- La2Cu2I (P63/mmc): r2SCAN ρ(300 K) 90.5 uOhm cm
- NaLi5Sn2 (R-3m): r2SCAN, for the best-conducting or the mean polarisation lowest plasmon excitation energy (polarization-averaged or polarized along the best-conducting direction) 2.04 eV
- ZnIBr₃ (Fddd): G₀W₀@r2SCAN, before the exciton calculated G0W0 band gap without excitonic effects 3.38 eV
- Ni₂Si₅P₇ (Imm2): a learned potential, at 300 K with vibrations, on a structure that the potential relaxed and DFT didn't finite-temperature volume V at 300 K (MLIP, vibrations included) 17.29 Å3/atom